Calculated properties

At the RPBE level, near-interface Si dangling bond (back bonds: 2 N, 1 O) in Si4O5N2 on Si(001) (1.9 Å into the amorphous Si4O5N2 from interface 1, total charge 0, reaction: Si• + H2 → Si-H + H) (remark: one path at one site in one model; not checked against measurements) shows an EIS relative to neutral DB + H2(g) of 0.09 eV, a transition-state energy relative to the isolated neutral dangling bond and gas-phase H2 of 0.86 eV, a final-state energy relative to the isolated neutral dangling bond and gas-phase H2 of 0.80 eV and a reaction energy referenced to isolated reactants, with the products fully separated of 0.71 eV.